Computed values

- monoclinic LiCu2(BF4)F4 (P2_1/c, monoclinic): r²SCAN+rVV10 largest local moment 0.82 μB, saturation magnetic polarisation Js 0.00 T, energy change from FM to the most stable non-FM ordering -4.7 meV per magnetic atom